Computed values

crystal  space group  system  method  remark  result
Ga4SnSb2Se  I-42m, No. 121  600 K  r2SCAN+rVV10  -  frequency below which heat is carried (50%) 35 cm-1; frequency below which heat is carried (90%) 83 cm-1
PbB5O7F3  Cmc21, No. 36  -  r2SCAN  -  strongest Raman line 152 cm-1; strongest Raman line percent of area 15; strongest Raman line efficiency 16 ×10⁻⁹ per cm per sr; total Raman efficiency 100 ×10⁻⁹ per cm per sr; mean electronic permittivity 2.64
Zn(AsF6)F  Imma, No. 74  electrons  HSE06 + SOC  -  Seebeck coefficient at 900 K (doping 1e+18 per cm³) -588 μV/K; Seebeck coefficient at 900 K (doping 1e+19 per cm³) -390 μV/K; Seebeck coefficient at 900 K (doping 1e+20 per cm³) -201 μV/K; Seebeck coefficient at 900 K (doping 1e+21 per cm³) -64 μV/K
GaS  R3m  -  r2SCAN and r2SCAN+rVV10  signs depend on the cell's orientation  electrons' part of the Pockels coefficient (r22) -1.90 pm/V; electrons' part of the Pockels coefficient (r33) 0.27 pm/V; electrons' part of the Pockels coefficient (r51) 0.10 pm/V; electrons' part of the Pockels coefficient (r13) 0.07 pm/V
BaCa2P2  P-3m1, No. 164  600 K  r2SCAN+rVV10  -  frequency below which heat is carried in 100 nm grains (50%) 62 cm-1; frequency below which heat is carried in 100 nm grains (90%) 245 cm-1
ZnP2  Pna21, No. 33  -  r2SCAN + SOC  -  undoped conductivity over relaxation time (a, 900 K) 0.00051 ×10¹⁸ per Ω m s; undoped conductivity over relaxation time (b, 900 K) 0.00053 ×10¹⁸ per Ω m s; undoped conductivity over relaxation time (c, 900 K) 0.00064 ×10¹⁸ per Ω m s
PdB2O4  I-42d, No. 122  electrons  HSE06 + SOC  -  Seebeck coefficient at 900 K (doping 1e+18 per cm³) -691 μV/K; Seebeck coefficient at 900 K (doping 1e+19 per cm³) -493 μV/K; Seebeck coefficient at 900 K (doping 1e+20 per cm³) -296 μV/K; Seebeck coefficient at 900 K (doping 1e+21 per cm³) -110 μV/K
RuSbO4  I41md, No. 109  -  r2SCAN and HSE06  signs depend on the cell's orientation  piezoelectric stress coefficient (e15) -0.12 C/m²; piezoelectric stress coefficient (e31) -0.09 C/m²; piezoelectric stress coefficient (e33) 0.11 C/m²
Ba6O5F  C2/m, No. 12  -  r2SCAN  without LO-TO splitting  highest zone-center phonon frequency 332 cm-1
CoFeO(PO4)  Pnma, No. 62  300 K  r2SCAN+U  -  cubic forces at classical thermal displacements percent of harmonic 14; four phonon percent of heat carrying phonons scattering 12; tunnelling percent of conductivity 14
AgCuHgGeSe4  I-4, No. 82  holes  r2SCAN + SOC  The undoped crystal's own electrons and holes change the coefficient by 10 μV/K or more up to 10¹⁹ per cm³ at 300 K, up to 10²⁰ at 600 K and up to 10²⁰ at 900 K, and the second set's often at heavier doping and lower temperature too. Those values, of which some even have their sign reversed, hang on the gap, and on giving electrons and holes the same relaxation time. r2SCAN can close a real gap  Seebeck coefficient at 600 K (doping 1e+18 per cm³) -52 μV/K; Seebeck coefficient at 600 K (doping 1e+19 per cm³) 7 μV/K; Seebeck coefficient at 600 K (doping 1e+20 per cm³) 219 μV/K; Seebeck coefficient at 600 K (doping 1e+21 per cm³) 116 μV/K
ScNbNi2Sn2  R3m  holes  r2SCAN + SOC  The undoped crystal's own electrons and holes change the coefficient by 10 μV/K or more up to 10¹⁹ per cm³ at 600 K and up to 10²⁰ at 900 K, and the second set's often at heavier doping and lower temperature too. Those values, of which some even have their sign reversed, hang on the gap, and on giving electrons and holes the same relaxation time. HSE06 gives these bands a gap of 0.60 eV  Seebeck coefficient at 600 K (doping 1e+18 per cm³) -72 μV/K; Seebeck coefficient at 600 K (doping 1e+19 per cm³) 407 μV/K; Seebeck coefficient at 600 K (doping 1e+20 per cm³) 316 μV/K; Seebeck coefficient at 600 K (doping 1e+21 per cm³) 138 μV/K
Sr4MgSi2N6  Fddd  at 300 K  r2SCAN  -  median free path (heat carriers) 7.8 nm; median speed (heat carriers) 2.9 km/s; median lifetime (heat carriers) 3.9 ps
Sr2HfZrO6  Fm-3m, No. 225  -  HSE06  -  electronic permittivity 3.93; refractive index 1.98; birefringence 0.000; reflectance below the gap 0.108; electronic polarisability 16.6 Å³ per formula unit
PdSb2S4  P21/c, No. 14  -  HSE06 + SOC  -  undoped Seebeck coefficient with scattering by density of states (900 K) 703 μV/K
TiS3  Cmcm, No. 63  -  r2SCAN+rVV10 and r2SCAN  -  mean longitudinal polar phonon 41 meV